DFT results

LDA predicts that a sheet of PtPd2Te3Se3 (R3) (1 layer) (remark: doubtful) has an electron affinity of 4.20 eV.
PET-MAD-S 1.6+D3(BJ) (machine-learned potential) predicts that In5Ga3Te2Se4S2 (No. 6) has a ΔE_f of -0.62 eV atom⁻¹.
r2SCAN gives BaBi2B2O7 (R32) a hole eff. mass (directional harmonic avg.) of 1.334 m_e.
HSE03 predicts that the (311) surface of PtAg3 (Pm-3m) (4.8 Å film) (remark: doubtful) has a density of states within about 0.2 eV of the Fermi energy of 0.262 states/eV per atom.
rev-vdW-DF2 gives MnPd2O6 (No. 162) an elastic stiffness c44 of 14.25 GPa, a largest single-site spin moment (m_max) of 2.709 μ_B and a Hill-averaged Poisson ratio of 0.237.
PBEsol predicts that V_Mn^× (4-fold site) in LaMn7O12 (No. 204) (40-atom cell, from the pure elements) has an energy of formation of 2.04 eV.
r2SCAN+SOC gives Be_Al in Cr3Si-type triniobium aluminide (1 in 8) an energy of substitution of 1.32 eV.
PBEsol gives Hf2ZrTiN4 (No. 12) a density of states within about 0.2 eV of the Fermi energy of 0.361 states/eV per atom.
r2SCAN predicts that the (001) surface of MgLaSn (I4/mmm) (8.2 Å film) has a density of states within about 0.2 eV of the Fermi energy of 0.184 states/eV per atom.
SCAN+rVV10 predicts that the (010) surface of Cu2ZnSiS3Se (Cm) (14.8 Å film) has a VBM depth below vacuum of 5.67 eV.
PBEsol+SOC predicts that Mn_Ta (3-fold site) in Ba5Ta4O15 (No. 164) (1 in 4) has a net spin magnetisation per cell of 2.002 μ_B, a largest single-site spin moment (m_max) of 1.723 μ_B and a largest magnitude of the atomic orbital moment μ_L of 0.025 μ_B.
MACE-MPA-0 (machine-learned potential) predicts that Co2Pt3Cu7 (No. 65) has an average volume per atom of 12.9 Å^3/atom.
HSE06 gives a neutral Al vacancy (site 2 of 3) in FeIr4Al3 (P4/mmm) (32-atom cell, from the pure elements) (remark: doubtful: it includes the strain energy of another functional's geometry) an energy of formation of 2.81 eV.
r2SCAN gives MnAu2Ga (No. 225) a cell parameter a of 6.408 Å.
r2SCAN gives an ultrathin sheet of ZrV2Te6 a cell parameter a of 3.875 Å, a lattice constant b of 19.18 Å and a z_max − z_min of the atomic positions of 3.586 Å.
r2SCAN gives a neutral Mg vacancy (8-fold site) in Mg4Sc5Au (P4/mmm) (40-atom cell, from the pure elements) an energy of formation of 2.00 eV.
HSE06 gives Gd_Y in YIrZn (No. 157) (1 in 9) (remark: doubtful: it includes the strain energy of another functional's geometry) an energy of substitution of 0.25 eV.
HSE06 predicts that a (001) slab of NiAuSn3 (No. 14) (8.4 Å film) (remark: doubtful: it includes the strain energy of another functional's geometry) has an E_surf of 0.50 J/m^2.
r2SCAN predicts that Ta substituting for Mo in wolframite-type NiMoO4 (P2/c) (1 in 4) has a cell parameter a of 4.552 Å, a lattice constant b of 5.626 Å, a unit-cell parameter c of 4.900 Å, an average bond length at the dopant site (6 nearest neighbors) of 2.002 Å and an atomic volume change ΔΩ/Ω_0 of -0.445 %.
PBEsol gives AgMnBr3 (C2/m) (remark: without LO-TO splitting) a top zone-centre optical mode of 185 cm^-1.
rev-vdW-DF2 gives Mo substituting for Si in A15 V3Si (Pm-3n) (1 in 8) a density of states within about 0.4 eV of the Fermi energy of 1.139 states/eV per atom.
optB88-vdW gives a vanadium dopant on an Au site in purple plague (gold dialuminide) (No. 225) (1 in 8) a density of states within about 0.4 eV of the Fermi energy of 0.398 states/eV per atom.
LDA+U predicts that an ultrathin sheet of plutonium(III) bromide (No. 63) (1 layer) has a largest single-site spin moment (m_max) of 5.097 μ_B.
vdW-DF2 predicts that MgZnSiGeO6 (No. 8) has an electron effective mass m* of 0.26 m_e.
r2SCAN gives Na substituting for Ca in CaAgRhH6 (F-43m) (1 in 8) (remark: doubtful: the moment doesn't fit the electron count, so bands are partly filled on this k-mesh) a net spin magnetisation per cell of 0.786 μ_B and a largest single-site spin moment (m_max) of 0.041 μ_B.
r2SCAN gives Nb4Co3Ir (No. 6) a ΔE_f of -0.18 eV atom⁻¹.
BEEF-vdW gives a (010) slab of MgCdS2 (No. 26) (7.0 Å film) (remark: doubtful: it includes the strain energy of another functional's geometry) an E_surf of 0.42 J/m^2.
HSE06 gives Mn2Fe3Ni2 (No. 12) (remark: not the ground state) a net magnetic moment μ of 2.43 μ_B/atom.
r2SCAN gives AuCu5 (No. 189) a density of states within about 0.4 eV of the Fermi energy of 0.299 states/eV per atom.
r2SCAN+rVV10 gives Pt_Cd in wurtz-stannite Cu2CdSiS4 (1 in 4) an energy of substitution of 2.34 eV.
r2SCAN+D3(BJ) predicts that Sb_Sn (site 3 of 5) in CdSn5O6 (No. 1) (1 in 15) has a theoretical HOMO-LUMO energy gap ΔE_HL of 0.000 eV.
r2SCAN gives the (100) surface of BaPtGa (P4/nmm) (6.9 Å film) a work function of 2.78 eV.